crystal; space group; case; theory; remark; result
RuSi15B8P8; C2; (011) surface; r²SCAN; may be polar; surface energy 1.8 J/m2
Ti3VMo; C2/m; (101) surface; r²SCAN; -; work function 3.6 eV
Mo₃CoB₃; #63; -; r²SCAN; -; volume 10 Å³/atom
MgGeO₃ ilmenite; -; (0001) slab; r²SCAN; -; "semilocal electron affinity 0.97 eV; semilocal ionisation energy 5.90 eV"